At the DFT-r2SCAN level, a Zn atom (bonded to 3 O; to 4 O without the defect; 1.62 Å from the defect) at an O vacancy (charge 0; the missing O was bonded to 1 In and 2 Zn; nearest metals Zn at 1.6 Å, Zn at 1.6 Å, In at 1.9 Å, Zn at 3.3 Å and Zn at 3.4 Å) in a-InZnO (In:Zn = 1:2) (remark: not checked against measurements; a learned potential made the glass; with the core hole its sign may differ) shows an initial-state Zn 1s core-level binding energy shift relative to the Zn average in the defect-free film of 1.17 eV and an initial-state Zn 1s core-level binding energy shift relative to the same atom in the defect-free structure of 1.00 eV.

According to DFT-r2SCAN, a Zn atom (bonded to 4 O; 2.82 Å from the defect) at interstitial H (charge -1; as H on metal; nearest metals Zn at 1.7 Å, Zn at 1.8 Å, Zn at 2.8 Å, Zn at 3.3 Å and Zn at 3.4 Å) in amorphous Ga-Zn oxide (Ga:Zn = 1:5) (remark: not checked against measurements; a learned potential made the glass; usually not the lowest form at this charge; without the cell's charged background, about 0.2 eV higher per unit of positive charge; with the core hole its sign may differ) has an initial-state Zn 1s core-level binding energy shift relative to the Zn average in the defect-free film of -0.12 eV and an initial-state Zn 1s core-level binding energy shift relative to the same atom in the defect-free structure of 0.01 eV.

At the DFT-r2SCAN level, a Zn atom (bonded to 4 O; 2.97 Å from the defect) at an O vacancy (charge +2; the missing O was bonded to 2 In and 1 Zn; nearest metals In at 2.4 Å, In at 2.4 Å, Zn at 2.7 Å, Zn at 3.0 Å and Zn at 3.4 Å) in a-InZnO (In:Zn = 1:3) (remark: not checked against measurements; a learned potential made the glass; without the cell's charged background, about 0.2 eV higher per unit of positive charge; with the core hole its sign may differ) shows an initial-state Zn 1s core-level binding energy shift relative to the Zn average in the defect-free film of 0.22 eV and an initial-state Zn 1s core-level binding energy shift relative to the same atom in the defect-free structure of 0.06 eV.

At the DFT-r2SCAN level, a Zn atom (bonded to 4 O; 3.52 Å from the defect) at an O vacancy holding two H (charge 0; as two H on metals; the missing O was bonded to 4 Zn; nearest metals Zn at 1.9 Å, Zn at 1.9 Å, Zn at 2.3 Å, Zn at 2.4 Å and Zn at 3.1 Å) in a-InZnO (In:Zn = 1:5) (remark: not checked against measurements; a learned potential made the glass; with the core hole its sign may differ) shows an initial-state Zn 1s core-level binding energy shift relative to the Zn average in the defect-free film of -0.31 eV and an initial-state Zn 1s core-level binding energy shift relative to the same atom in the defect-free structure of -0.20 eV.

At the DFT-r2SCAN level, a Zn atom (bonded to 4 O; 2.90 Å from the defect) at an O vacancy holding one H (charge +1; as H on metal; the missing O was bonded to 4 Zn; nearest metals Zn at 2.0 Å, Zn at 2.0 Å, Zn at 2.9 Å, Zn at 2.9 Å and Zn at 3.3 Å) in a-In–Ga–Zn–O with cation ratio In:Ga:Zn = 1:3:6 (remark: not checked against measurements; a learned potential made the glass; without the cell's charged background, about 0.2 eV higher per unit of positive charge; with the core hole its sign may differ) shows an initial-state Zn 1s core-level binding energy shift relative to the Zn average in the defect-free film of 0.76 eV and an initial-state Zn 1s core-level binding energy shift relative to the same atom in the defect-free structure of 0.44 eV.

According to DFT-r2SCAN, a Zn atom (bonded to 3 O; to 4 O without the defect; 2.44 Å from the defect) at an O vacancy holding one H (charge +1; as H on metal; the missing O was bonded to 1 Ga and 2 Zn; nearest metals Ga at 1.8 Å, Zn at 1.9 Å, Zn at 2.4 Å, Zn at 3.3 Å and Zn at 3.4 Å) in a-GaZnO (Ga:Zn = 1:2) (remark: not checked against measurements; a learned potential made the glass; without the cell's charged background, about 0.2 eV higher per unit of positive charge; with the core hole its sign may differ) has an initial-state Zn 1s core-level binding energy shift relative to the Zn average in the defect-free film of 0.87 eV and an initial-state Zn 1s core-level binding energy shift relative to the same atom in the defect-free structure of 1.23 eV.

According to DFT-r2SCAN, a Zn atom (bonded to 3 O; to 4 O without the defect; 1.86 Å from the defect) at an O vacancy (charge 0; the missing O was bonded to 1 In, 1 Ga and 2 Zn; nearest metals In at 1.7 Å, Zn at 1.9 Å, Zn at 2.2 Å, Ga at 2.6 Å and In at 3.6 Å) in amorphous In-Ga-Zn oxide (In:Ga:Zn = 3:2:1) (remark: not checked against measurements; a learned potential made the glass; includes a lasting rearrangement of the glass; with the core hole its sign may differ) has an initial-state Zn 1s core-level binding energy shift relative to the Zn average in the defect-free film of 0.66 eV and an initial-state Zn 1s core-level binding energy shift relative to the same atom in the defect-free structure of 0.54 eV.

According to DFT-r2SCAN, a Zn atom (bonded to 5 O; to 4 O without the defect; 3.26 Å from the defect) at an O vacancy holding two H (charge +2; as one H on metal and a hydroxyl; the missing O was bonded to 2 Ga and 1 Zn; nearest metals Ga at 1.5 Å, Zn at 2.4 Å, Ga at 2.5 Å, Zn at 3.1 Å and Zn at 3.3 Å) in a-GaZnO (Ga:Zn = 1:1) (remark: not checked against measurements; a learned potential made the glass; without the cell's charged background, about 0.2 eV higher per unit of positive charge; with the core hole its sign may differ) has an initial-state Zn 1s core-level binding energy shift relative to the Zn average in the defect-free film of 0.16 eV and an initial-state Zn 1s core-level binding energy shift relative to the same atom in the defect-free structure of 0.26 eV.

At the DFT-r2SCAN level, a Zn atom (bonded to 4 O; 3.57 Å from the defect) at an O vacancy holding two H (charge +2; as one H on metal and a hydroxyl; the missing O was bonded to 1 In and 2 Ga; nearest metals Ga at 1.9 Å, In at 1.9 Å, Ga at 3.1 Å, Ga at 3.2 Å and Ga at 3.6 Å) in a-In–Ga–Zn–O with cation ratio In:Ga:Zn = 2:3:1 (remark: not checked against measurements; a learned potential made the glass; includes a lasting rearrangement of the glass; without the cell's charged background, about 0.2 eV higher per unit of positive charge; with the core hole its sign may differ) shows an initial-state Zn 1s core-level binding energy shift relative to the Zn average in the defect-free film of -0.27 eV and an initial-state Zn 1s core-level binding energy shift relative to the same atom in the defect-free structure of -0.19 eV.

At the DFT-r2SCAN level, a Zn atom (bonded to 4 O; 2.88 Å from the defect) at an O vacancy (charge +2; the missing O was bonded to 2 In and 2 Zn; nearest metals In at 2.2 Å, Zn at 2.5 Å, Zn at 2.5 Å, Zn at 2.9 Å and Zn at 3.2 Å) in a-In–Ga–Zn–O with cation ratio In:Ga:Zn = 5:1:6 (remark: not checked against measurements; a learned potential made the glass; includes a lasting rearrangement of the glass; without the cell's charged background, about 0.2 eV higher per unit of positive charge; with the core hole its sign may differ) shows an initial-state Zn 1s core-level binding energy shift relative to the Zn average in the defect-free film of 0.24 eV and an initial-state Zn 1s core-level binding energy shift relative to the same atom in the defect-free structure of 0.02 eV.

According to DFT-r2SCAN, a Zn atom (bonded to 4 O; 3.45 Å from the defect) at interstitial H (charge -1; as H on metal; nearest metals Ga at 1.6 Å, Zn at 1.8 Å, Ga at 3.1 Å, In at 3.2 Å and Ga at 3.3 Å) in amorphous In-Ga-Zn oxide (In:Ga:Zn = 1:3:2) (remark: not checked against measurements; a learned potential made the glass; usually not the lowest form at this charge; without the cell's charged background, about 0.2 eV higher per unit of positive charge; with the core hole its sign may differ) has an initial-state Zn 1s core-level binding energy shift relative to the Zn average in the defect-free film of 0.28 eV and an initial-state Zn 1s core-level binding energy shift relative to the same atom in the defect-free structure of -0.05 eV.

According to DFT-r2SCAN, a Zn atom (neighbours O at 1.88, 1.95, 2.00 and 2.07 Å; nearest metal Ga at 2.98 Å; 2.33 Å from the defect) at interstitial H (charge +1; as a hydroxyl; nearest metals Ga at 2.3 Å, Zn at 2.3 Å, Ga at 2.6 Å, Ga at 2.7 Å and Ga at 2.8 Å) in amorphous Ga-Zn oxide (Ga:Zn = 5:1) (remark: not checked against measurements; a learned potential made the glass; includes a lasting rearrangement of the glass; without the cell's charged background, about 0.2 eV higher per unit of positive charge; with the core hole its sign may differ) has an initial-state Zn 1s core-level binding energy shift relative to the Zn average in the defect-free film of -0.01 eV and an initial-state Zn 1s core-level binding energy shift relative to the same atom in the defect-free structure of 0.38 eV.

At the DFT-r2SCAN level, a Zn atom (bonded to 4 O; 3.30 Å from the defect) at an O vacancy with one H 3.4 Å away (charge -1; as H on metal; the missing O was bonded to 2 Ga and 2 Zn; the metals nearest to the vacant site are Zn at 1.3 Å, Zn at 1.6 Å, Ga at 2.3 Å, In at 2.8 Å and Ga at 3.2 Å) in InGaZnO4 (amorphous, quench rate = 3 K/ps) (remark: not checked against measurements; a learned potential made the glass; it may ionize in a larger cell; metals trap two of the electrons, and in HSE06 such forms are almost never as stable as charge +1; without the cell's charged background, about 0.2 eV higher per unit of positive charge; with the core hole its sign may differ) shows an initial-state Zn 1s core-level binding energy shift relative to the Zn average in the defect-free film of -0.31 eV and an initial-state Zn 1s core-level binding energy shift relative to the same atom in the defect-free structure of -0.62 eV.

According to DFT-r2SCAN, a Zn atom (bonded to 3 O; to 4 O without the defect; 3.46 Å from the defect) at an O vacancy holding two H (charge +2; as one H on metal and a hydroxyl; the missing O was bonded to 2 In and 2 Zn; nearest metals In at 2.1 Å, In at 2.2 Å, Zn at 2.6 Å, Zn at 3.1 Å and Zn at 3.2 Å) in a-In–Ga–Zn–O with cation ratio In:Ga:Zn = 2:1:3 (remark: not checked against measurements; a learned potential made the glass; without the cell's charged background, about 0.2 eV higher per unit of positive charge; with the core hole its sign may differ) has an initial-state Zn 1s core-level binding energy shift relative to the Zn average in the defect-free film of 0.95 eV and an initial-state Zn 1s core-level binding energy shift relative to the same atom in the defect-free structure of 0.09 eV.

At the DFT-r2SCAN level, a Zn atom (bonded to 4 O; 3.58 Å from the defect) at an O vacancy (charge 0; the missing O was bonded to 1 In and 3 Zn; nearest metals Zn at 1.5 Å, Zn at 1.6 Å, Zn at 1.6 Å, In at 2.4 Å and Zn at 3.6 Å) in a-In–Ga–Zn–O with cation ratio In:Ga:Zn = 1:1:4 (remark: not checked against measurements; a learned potential made the glass; with the core hole its sign may differ) shows an initial-state Zn 1s core-level binding energy shift relative to the Zn average in the defect-free film of 0.27 eV and an initial-state Zn 1s core-level binding energy shift relative to the same atom in the defect-free structure of -0.07 eV.

At the DFT-r2SCAN level, a Zn atom (bonded to 4 O; 3.67 Å from the defect) at two interstitial H from a split H2 (charge 0; as one H on metal and a hydroxyl; the metals nearest to either H are Zn at 1.6 Å, Zn at 2.4 Å, In at 2.5 Å, Zn at 2.6 Å and In at 2.7 Å) in a-InZnO (In:Zn = 2:1) (remark: not checked against measurements; a learned potential made the glass; with the core hole its sign may differ) shows an initial-state Zn 1s core-level binding energy shift relative to the Zn average in the defect-free film of -0.03 eV and an initial-state Zn 1s core-level binding energy shift relative to the same atom in the defect-free structure of -0.05 eV.

At the DFT-r2SCAN level, a Zn atom (bonded to 4 O; 2.46 Å from the defect) at interstitial H (charge +1; as a hydroxyl; nearest metals Zn at 2.5 Å, Zn at 2.5 Å, In at 2.7 Å, In at 2.7 Å and In at 2.8 Å) in a-InZnO (In:Zn = 5:1) (remark: not checked against measurements; a learned potential made the glass; without the cell's charged background, about 0.2 eV higher per unit of positive charge; with the core hole its sign may differ) shows an initial-state Zn 1s core-level binding energy shift relative to the Zn average in the defect-free film of 0.18 eV and an initial-state Zn 1s core-level binding energy shift relative to the same atom in the defect-free structure of 0.11 eV.

At the DFT-r2SCAN level, a Zn atom (bonded to 4 O; to 5 O without the defect; 3.33 Å from the defect) at interstitial H (charge -1; as a hydroxyl; nearest metals Ga at 2.3 Å, Zn at 2.4 Å, In at 2.7 Å, Zn at 2.8 Å and In at 2.9 Å) in a-In–Ga–Zn–O with cation ratio In:Ga:Zn = 5:1:3 (remark: not checked against measurements; a learned potential made the glass; it may ionize in a larger cell; metals trap two of the electrons, and in HSE06 such forms are almost never as stable as charge +1; includes a lasting rearrangement of the glass; without the cell's charged background, about 0.2 eV higher per unit of positive charge; with the core hole its sign may differ) shows an initial-state Zn 1s core-level binding energy shift relative to the Zn average in the defect-free film of 0.54 eV and an initial-state Zn 1s core-level binding energy shift relative to the same atom in the defect-free structure of 0.76 eV.

According to DFT-r2SCAN, a Zn atom (with a share of the trapped electrons; neighbours O at 1.96, 1.99 and 2.04 Å; nearest metal Ga at 2.39 Å; 4.61 Å from the defect) at an O vacancy holding one H (charge -1; as H on metal; the missing O was bonded to 1 In, 1 Ga and 2 Zn; nearest metals Zn at 1.9 Å, Zn at 2.0 Å, Ga at 2.2 Å, In at 2.2 Å and Ga at 3.4 Å) in amorphous In-Ga-Zn oxide (In:Ga:Zn = 1:4:1) (remark: not checked against measurements; a learned potential made the glass; metals trap two of the electrons, and in HSE06 such forms are almost never as stable as charge +1; includes a lasting rearrangement of the glass; without the cell's charged background, about 0.2 eV higher per unit of positive charge; with the core hole its sign may differ) has an initial-state Zn 1s core-level binding energy shift relative to the Zn average in the defect-free film of 0.60 eV and an initial-state Zn 1s core-level binding energy shift relative to the same atom in the defect-free structure of 0.37 eV.

According to DFT-r2SCAN, a Zn atom (bonded to 3 O; 3.92 Å from the defect) at an O vacancy (charge +2; the missing O was bonded to 2 Ga and 1 Zn; nearest metals Ga at 2.3 Å, Zn at 2.3 Å, Ga at 2.4 Å, Ga at 3.1 Å and Ga at 3.4 Å) in a-GaZnO (Ga:Zn = 2:1) (remark: not checked against measurements; a learned potential made the glass; without the cell's charged background, about 0.2 eV higher per unit of positive charge; with the core hole its sign may differ) has an initial-state Zn 1s core-level binding energy shift relative to the Zn average in the defect-free film of 0.92 eV and an initial-state Zn 1s core-level binding energy shift relative to the same atom in the defect-free structure of 0.14 eV.

According to DFT-r2SCAN, a Zn atom (bonded to 4 O; 3.54 Å from the defect) at interstitial H (charge -1; as a hydroxyl; nearest metals Zn at 2.5 Å, Zn at 2.5 Å, In at 2.6 Å, In at 2.9 Å and In at 3.1 Å) in a-InZnO (In:Zn = 1:1) (remark: not checked against measurements; a learned potential made the glass; it may ionize in a larger cell; metals trap two of the electrons, and in HSE06 such forms are almost never as stable as charge +1; includes a lasting rearrangement of the glass; without the cell's charged background, about 0.2 eV higher per unit of positive charge; with the core hole its sign may differ) has an initial-state Zn 1s core-level binding energy shift relative to the Zn average in the defect-free film of 0.07 eV and an initial-state Zn 1s core-level binding energy shift relative to the same atom in the defect-free structure of -0.01 eV.